Formula; Space group; System; Method; Remark; Principal ²⁷Al hyperfine value (smallest in size) [MHz]; Principal ²⁷Al hyperfine value (middle in size) [MHz]; Principal ²⁷Al hyperfine value (largest in size) [MHz]
wurtzite AlN; P63mc; Si on Al's site next to interstitial N, charge +1, spin 1/2, about Cs symmetry, nucleus: Al with 5 N at 1.90 to 2.17 Å, 2.17 Å from the atom with the most spin; DFT-HSE06; the isotropic part lacks core polarization; -5.27; -6.77; -6.80